{"formula": "NaLi3Ga4S8", "sg": "P-4", "xc": "DFT (PBEsol)", "remark": "doubtful: the cell and its end members may not have kept one structure", "energy of mixing from NaGaS2 and LiGaS2 in the I-42d structure [meV/atom]": 16.23}